Task: estimate the r2SCAN+rVV10 result for the V_Pd^0 defect (next to 3 Co and 9 Pd) in Co2Pd3 (R-3m) (in the palladium-rich limit, using a cell of 35 atoms) (remark: doubtful: it includes the strain energy of another functional's geometry).
Answer: formation enthalpy 1.51 eV

Q: What does HSE give for Y2IrNi (Fm-3m)?
A: The calculated VBM–CBM gap is 0.00 eV.

Task: estimate the DFT-LDA result for the Vac_S^0 defect (next to 2 Mo and 1 V) in Mo3VS4Te4 (Imm2) (24-atom cell, chemical potentials of the pure elements) (remark: doubtful: it includes the strain energy of another functional's geometry).
Answer: formation enthalpy 3.03 eV

Q: What does HSE give for the P_O defect (site 1 of 2) in ruthenium tetracarbonyl (Ibam) (on 1 of 16 sublattice sites) (remark: doubtful: it includes the strain energy of another functional's geometry)?
A: The energy of substitution is 5.10 eV.

Q: What does r²SCAN give for Sc5Bi4Te (I4/mmm)?
A: The calculated VBM–CBM gap is 0.00 eV.

Q: What does r2SCAN+rVV10 give for PdPt5B4 (C2)?
A: The average DOS within approximately ±0.4 eV of the Fermi level is 0.142 states/eV per atom.

Task: estimate the HSE result for the Zn_Cd defect in CdB2GeO6 (R-3) (on 1 of 4 sublattice sites) (remark: doubtful: it includes the strain energy of another functional's geometry).
Answer: energy of substitution -0.08 eV

Q: What does r²SCAN give for VIn3Ga (R-3m)?
A: The mass per unit volume is 6.534 g/cm³, the average nearest-neighbor distance is 2.651 Å, the a is 8.992 Å, the lattice parameter c is 5.065 Å, the avg. distance from Ga to its 2 NNs is 2.532 Å and the avg. distance from In to its 2 NNs is 2.729 Å.

Q: What does PET-MAD-S 1.6 (machine-learned potential) give for In3GaP2Sb2 (R3m)?
A: The cell volume per atom is 28.6 Å3/atom.

Q: What does GGA-PBEsol give for the V_Ni^0 defect in TiNi4Au (F-43m) (24-atom cell, chemical potentials of the pure elements)?
A: The formation enthalpy is 1.47 eV.

Q: What does MACE-MPA-0 (machine-learned potential) give for Cd2Hg2ZnSe2S3 (Cm)?
A: The Hill shear modulus is 15.34 GPa, the polycrystalline Young's modulus (Hill) is 41.49 GPa, the maximum zone-centre vibrational frequency of the computational cell is 267.4 cm^-1, the excess enthalpy over a mechanical mixture of Cm Cd2Hg2ZnS5 and Cm Cd2Hg2ZnSe5 is 0.306 meV/atom, the VRH Poisson's ratio is 0.352 and the polycrystalline P-wave velocity is 3.382 km/s.

Q: What does r²SCAN give for a 2D sheet of molybdenum ditelluride (P63mc) (3 ML) (remark: doubtful)?
A: The ionisation energy is 4.94 eV.
Experimentally, MoTe2 (P63/mmc) has an ionisation energy of 4.9 eV ((0001) face, photoemission).

Task: estimate the GGA-PBEsol result for the LaVNiP2 (100) surface (I-4m2) (7.6 Å thin film).
Answer: work function 3.84 eV

Task: estimate the r²SCAN result for the Pb_Al defect (10-fold site) in Hf2TiRh2NiAl3 (Amm2) (on 1 of 9 sublattice sites).
Answer: average DOS within approximately ±0.4 eV of the Fermi level 0.423 states/eV per atom

Q: What does SevenNet-l3i5 (machine-learned potential) give for the V_U^0 defect in URh2Si2 (Fmmm) (30-atom cell, chemical potentials of the pure elements)?
A: The formation enthalpy is 1.92 eV.

Q: What does GGA-PBEsol give for the Ti2FeCoSb2 (11-20) surface (R3m) (4.1 Å thin film)?
A: The average DOS within approximately ±0.2 eV of the Fermi level is 0.601 states/eV per atom, the spin polarization P close to the Fermi level is -24.60 % and the highest spin magnetic moment among all atomic sites is 0.751 μ_B.